C30H18 in P21/c, at 4 GPa / r2SCAN+D3(BJ) / calculated smallest valence-to-conduction band gap at the same k-point: 2.362 eV
BiVTi₂Zr₄ in Amm2, #38 / r2SCAN+SOC / mean atomic volume: 20.5 Å³ per atom
TiWMoCo in Imm2 / EAM (force field) / mean atomic volume: 15.3 Å³ per atom
RhCo₃Ru₂ in Pmm2, #25 / PBEsol / mean atomic volume: 11.9 Å³ per atom
W₅Ta₂Cu in Pm, #6 / r2SCAN / calculated VBM–CBM gap: 0.00 eV
Al₂InScN₄ in P3m1, #156, uniaxial [0001] strain of -2% / GW (G0W0@PBEsol) / calculated smallest valence-to-conduction band gap at the same k-point: 2.933 eV
CuNiPdSb in Pmmm, #47 / PBEsol / mean atomic volume: 14.2 Å³ per atom
PdPtFe₃Mn in Pmm2, #25 / PBEsol (remark: doubtful; without LO-TO splitting) / maximum zone-center phonon frequency (no LO-TO splitting): 251 cm^-1